First-principles data

crystal, symmetry, method, result
Rh3Ba2, No. 164, r²SCAN+rVV10, D_calc 6.21 g/cm3
AlZn3Ag, No. 8, r2SCAN, average QTAIM charge of Ag -0.41 e; average QTAIM charge of Zn -0.12 e; average QTAIM charge of Al 0.77 e
SnCaSr, No. 194, HSE06, theoretical band gap including spin-orbit coupling 0.00 eV
Ba2GaMoO6, I4/mmm, r²SCAN+U, minimum molybdenum–oxygen bond distance d_min 1.91 Å; minimum gallium–oxygen bond distance d_min 2.00 Å; minimum barium–oxygen bond distance d_min 2.83 Å
PdNi8P2, No. 2, r2SCAN, minimum nickel–phosphorus bond distance d_min 2.19 Å; minimum nickel–palladium bond distance d_min 2.53 Å
Ba2SrMg9, R-3m, r2SCAN, "ħω_p (intraband, unscreened) 3.45 eV; minimum principal-axis bare plasma energy ħω_p,min 3.23 eV; lowest bulk plasmon energy 9.25 eV; localized surface plasmon resonance quality factor −ε1/ε2 at 633 nm 0.81; solar absorptivity of the opaque material 28 %; visible light transmittance of a 10 nm film 33 %"
ZnEu2O2BrCl, No. 107, r2SCAN, E_form -2.42 eV per atom
RhAg2TlF6, No. 148, r²SCAN shifted to the HSE06 gap, zero-frequency electronic refractive index 1.84; optical permittivity ε_opt 3.38; real refractive index (589 nm) 1.88; long-wavelength birefringence 0.022; optical birefringence at 589 nm 0.026; V-number 25
C15H13ClO5, P-1, HSE06, theoretical E_gap 3.22 eV
PbYbF7, P21, r²SCAN shifted to the HSE06 gap, zero-frequency electronic refractive index 1.49; optical permittivity ε_opt 2.23; real refractive index (589 nm) 1.50; long-wavelength birefringence 0.018; optical birefringence at 589 nm 0.019; V-number 77
dinickel germanide, No. 11, r2SCAN, Ni 3d PDOS at EF (states/eV/Ni atom) 0.38; Ge 4s PDOS at EF (states/eV/Ge atom) 0.046; Ge 4p PDOS at EF (states/eV/Ge atom) 0.20
arsenic(III) oxide, No. 4, r²SCAN+rVV10, second-order elastic constant C11 59.1 GPa; second-order elastic constant C12 16.1 GPa; second-order elastic constant C13 17.6 GPa; second-order elastic constant C22 51.9 GPa; second-order elastic constant C23 4.6 GPa; second-order elastic constant C33 22.4 GPa